Calculated properties

[r2SCAN] Sc3VO (space group P4/mmm): mean Bader basin volume (Sc) = 13.8 Å³, mean Bader basin volume (V) = 34.2 Å³, mean Bader basin volume (O) = 12.2 Å³
[r2SCAN] rhombohedral Mg2AlSbO6 (space group R3, no. 146): mean Bader basin volume (Mg) = 4.6 Å³, mean Bader basin volume (Al) = 3.3 Å³, mean Bader basin volume (Sb) = 8.9 Å³, mean Bader basin volume (O) = 13.1 Å³
[r2SCAN] tetragonal Sr4Au (space group I4/m, no. 87): mean Bader basin volume (Sr) = 39.0 Å³, mean Bader basin volume (Au) = 60.7 Å³
[r²SCAN+rVV10] monoclinic NaLaCl4 (space group C2/c, no. 15): mean Bader basin volume (Na) = 9.0 Å³, mean Bader basin volume (La) = 20.1 Å³, mean Bader basin volume (Cl) = 31.3 Å³
[r2SCAN] orthorhombic TiNb14Ir (space group Cmmm, no. 65): mean Bader basin volume (Ti) = 11.6 Å³, mean Bader basin volume (Nb) = 17.6 Å³, mean Bader basin volume (Ir) = 24.0 Å³
[r²SCAN+rVV10] tetragonal RbCaBrCl2 (space group P4mm, no. 99): mean Bader basin volume (Rb) = 32.0 Å³, mean Bader basin volume (Ca) = 12.7 Å³, mean Bader basin volume (Br) = 43.1 Å³, mean Bader basin volume (Cl) = 36.2 Å³
[r2SCAN] La2Ru3 (space group Cmce): mean Bader basin volume (La) = 22.0 Å³, mean Bader basin volume (Ru) = 22.0 Å³
[r2SCAN] hexagonal BaNi9As5 (space group P6_3/mmc, no. 194): mean Bader basin volume (Ba) = 25.0 Å³, mean Bader basin volume (Ni) = 12.0 Å³, mean Bader basin volume (As) = 17.1 Å³